Q: What does r2SCAN+rVV10 give for GeH4 adsorbed on non-crystalline SiO2 with 4.1 surface OH groups per square nanometer (supercell area of 1.45 nm²) (remark: one patch of a glass that a learned potential made; the reference surface relaxed to a lower form; the slab has a lower form)?
A: The d_min(Ge_molecule–O_surface) is 3.25 Å and the Q_Bader(adsorbate) is 0.02 e.